DFT results

Formula	System	Method	Remark	Result
hydroxylated α-cristobalite SiO2(101) (single silanols, 4.9 OH/nm²)	surface O atom (bonded to Si, and to P of the adsorbate; 0.1 Å above the adsorbate-free surface's top heavy atom) beside the adsorbed product of the step O-H* + PO(OMe)3 → O-PO(OMe)2* + MeOH, coverage 0.61 per nm²	r2SCAN+rVV10	the product may have lower forms	d_O-Si 1.65 Å; r(O_surf–P_ads) 1.58 Å
dimerized (100) face of Si0.5Ge0.5, each dimer carrying OH on its silicon atom and H on its germanium atom, with the OH groups zigzagging from side to side along the row	surface O atom (bonded to Si, and to W of the adsorbate; 0.1 Å below the adsorbate-free surface's top heavy atom) beside the adsorbed product of the step O-H* + WF6 → O-WF5* + HF, coverage 0.82 per nm²	r2SCAN+rVV10	one random arrangement of the alloy; the product may have lower forms	d_O-Si 1.69 Å; r(O_surf–W_ads) 1.82 Å